First-principles data

When a neutral missing Ni atom (site 2 of 3) in orthorhombic PtNi₅Al₆ [Cmmm] (36-atom supercell, referenced to the pure elements) is calculated with DFT-PBEsol, the energy of formation is 1.15 eV.

When a neutral Sn self-interstitial in monoclinic TiSnTaS₆ [Cm] (27-atom supercell, referenced to the pure elements) is calculated with r2SCAN-L (remark: doubtful: it includes the strain energy of another functional's geometry), the energy of formation is 1.37 eV.

When a neutral missing Ta atom in tetragonal YTaCo₄B₄ [P4/mmm] (40-atom supercell, referenced to the pure elements) is calculated with DFT-PBEsol, the energy of formation is 4.18 eV.

When a neutral missing O atom (site 4 of 4) in triclinic Na₂SVO₄F₃ [P1̄] (44-atom supercell, referenced to the pure elements) is calculated with DFT-r2SCAN, the energy of formation is 2.83 eV.

When a neutral Sc vacancy (5-fold site) in Sc7As2Te2 [Imm2] (33-atom cell, from the pure elements) is calculated with PET-OMAD-S (machine-learned potential), the energy of formation is 1.80 eV.

When a neutral missing Ir atom in tetragonal Sr₂Ir₂GaSi [P4mm] (24-atom supercell, referenced to the pure elements) is calculated with DFT-PBEsol, the energy of formation is 1.83 eV.

When a neutral missing Si atom in trigonal SrMgPt₂Si₂ [P3̄m1] (54-atom supercell, referenced to the pure elements) is calculated with DFT-r2SCAN (remark: doubtful), the energy of formation is 1.41 eV.

When a neutral Ga vacancy (5-fold site) in Sr2AgGa3Ge4 [P-4m2] (30-atom cell, from the pure elements) is calculated with DFT-HSE06 (remark: doubtful: it includes the strain energy of another functional's geometry), the energy of formation is 0.64 eV.

We ran SevenNet-0 (machine-learned potential) on a neutral N interstitial in Mg14SiSb [P-6m2] (32-atom cell, from the pure elements) and found that its energy of formation is -1.44 eV.

We ran DFT-HSE06 on a neutral C-on-N antisite in Nb6C3N [R3] (40-atom cell, from the pure elements) (remark: doubtful: it includes the strain energy of another functional's geometry) and found that its energy of formation is 1.13 eV.

We ran DFT-PBEsol on neutral antisite Pt on the Nb sublattice (site 2 of 2) in a sheet of PtSnNb₂S₈ (36-atom supercell, referenced to the pure elements) and found that its energy of formation is 2.23 eV.

When a neutral missing C atom (next to 6 Hf) in trigonal ordered Hf₁.₅Zr₀.₅CSn [P3m1] (32-atom supercell, referenced to the pure elements) is calculated with DFT-HSE06 (remark: doubtful: it includes the strain energy of another functional's geometry), the energy of formation is 3.48 eV.

When neutral antisite Ni on the W sublattice in tetragonal WCoNi₂ [I4̄m2] (32-atom supercell, referenced to the pure elements) is calculated with DFT-HSE06 (remark: doubtful: it includes the strain energy of another functional's geometry), the energy of formation is 1.34 eV.

We ran PET-MAD-S 1.6+D3(BJ) (machine-learned potential) on a neutral Sn vacancy (site 2 of 2) in Zr2Sn3S10 [P-3m1] (45-atom cell, from the pure elements) and found that its energy of formation is 3.37 eV.

When a neutral B interstitial defect in tetragonal Pd₂Au [I4/mmm] (supercell size: 27 atoms, chemical potential limit: Pd-rich) is calculated with DFT-HSE06 (remark: doubtful: it includes the strain energy of another functional's geometry), the energy of formation is -1.37 eV.

We ran DFT-PBEsol on a neutral missing N atom (site 2 of 3) in hexagonal Ta₃W₂N₅ [P6̄m2] (40-atom supercell, referenced to the pure elements) and found that its energy of formation is 2.10 eV.

When neutral antisite Zr on the Pb sublattice in hexagonal Zr₅Pb₃Sb [P6₃/mcm] (36-atom supercell, referenced to the pure elements) is calculated with DFT-r2SCAN, the energy of formation is 1.83 eV.

We ran DFT-HSE06 on a neutral missing Y atom (next to 2 Al and 5 Ga) in orthorhombic ordered YGa₀.₇₅Al₀.₂₅ [Pmm2] (32-atom supercell, referenced to the pure elements) (remark: doubtful: it includes the strain energy of another functional's geometry) and found that its energy of formation is 3.66 eV.

We ran DFT-PBEsol on a neutral missing O atom (site 3 of 4) in monoclinic Gd₂ZnO₄ [C2/m] (28-atom supercell, referenced to the pure elements) and found that its energy of formation is 4.35 eV.

When neutral antisite Zr on the Hf sublattice (next to 6 N) in monoclinic Hf₂Zr₃C₂N₃ [Cm] (30-atom supercell, referenced to the pure elements) is calculated with SCAN+rVV10 (remark: doubtful: it includes the strain energy of another functional's geometry), the energy of formation is -0.09 eV.

We ran DFT-r2SCAN on a neutral missing Nb atom in tetragonal LaGe₂NbO₈ [I4̄] (60-atom supercell, referenced to the pure elements) and found that its energy of formation is 14.39 eV.

When a neutral missing Ca atom in tetragonal CaPd₂GeSi [P4/nmm] (30-atom supercell, referenced to the pure elements) is calculated with optB88-vdW (remark: doubtful: it includes the strain energy of another functional's geometry), the energy of formation is 3.36 eV.

When a neutral missing Sn atom (site 5 of 5) in monoclinic Au₆AgSn₅ [Pm] (24-atom supercell, referenced to the pure elements) is calculated with DFT-HSE06 (remark: doubtful: it includes the strain energy of another functional's geometry), the energy of formation is 1.24 eV.

We ran DFT-PBEsol on a neutral missing Sc atom (site 1 of 3) in orthorhombic ordered ScTe₀.₂₅Se₀.₇₅ [Pmmm] (32-atom supercell, referenced to the pure elements) and found that its energy of formation is 0.31 eV.